DFT results

Within LAK, the (001) surface of Pb3Se2Te [Immm] (19.8 Å film) (remark: doubtful: it includes the strain energy of another functional's geometry) is found to have a surface energy of 0.34 J/m2.
Within MACE-MPA-0 (machine-learned potential), the (100) facet of rammelsbergite (As2Ni) [Pnnm] (film 11.8 angstroms in thickness) is found to have a surface energy of 1.17 J/m2.
Within PBE, the orthorhombic N5NbTi2Zr2 (010) surface [Immm] (film 6.6 angstroms in thickness) (remark: doubtful: it includes the strain energy of another functional's geometry) is found to have a surface energy of 1.19 J/m2.
the cubic SZn (110) surface (film 5.7 angstroms in thickness) was studied in PBEsol, where its surface energy equals 0.56 J/m2.
the trigonal AlAsInP (11-20) surface [P3m1] (film 10.3 angstroms in thickness) was studied in PET-OMat-S (machine-learned potential), where its surface energy equals 0.45 J/m2.
the trigonal CHf2N2Zr (10-10) surface [P-3m1] (film 8.4 angstroms in thickness) was studied in PBEsol, where its surface energy equals 3.09 J/m2.
The (11-20) surface of In3P2As [P3m1] (8.4 Å film) was studied in r2SCAN, where its surface energy equals 0.64 J/m2.
the orthorhombic LaOS (110) surface [Cmce] (film 13.4 angstroms in thickness) was studied in PBEsol, where its surface energy equals 0.96 J/m2.
the monoclinic BiGa2In2P3 (010) surface [Cm] (film 6.1 angstroms in thickness) was studied in MACE-MPA-0 (machine-learned potential), where its surface energy equals 0.43 J/m2.
Within SevenNet-l3i5 (machine-learned potential), the (11-20) surface of Hf4C3N [R-3m] (4.9 Å film) is found to have a surface energy of 3.17 J/m2.
Within LDA, the (11-20) surface of MgBe2As2 [P-3m1] (3.8 Å film) (remark: doubtful: it includes the strain energy of another functional's geometry) is found to have a surface energy of 0.76 J/m2.
Within MACE-MPA-0 (machine-learned potential), the beta-BMn (001) surface (film 6.1 angstroms in thickness) is found to have a surface energy of 2.98 J/m2.